{"formula": "Sn2Zr5Sb2", "sg": "Cmcm", "xc": "DFT-r2SCAN", "theoretical density [g cm⁻³]": 7.75, "cohesive energy [eV atom⁻¹]": 5.19, "density of states at the Fermi level [per eV per atom]": 0.31}
{"formula": "CuO", "sg": "P42/mmc", "xc": "r2SCAN+rVV10", "theoretical density [g cm⁻³]": 6.20, "cohesive energy [eV atom⁻¹]": 4.28, "experiment": "CuO (C2/c): density = 6.4 g/cm³ (293 to 298 K), cohesive energy = 744.8 kJ/mol (standard enthalpy of atomisation at 298 K)"}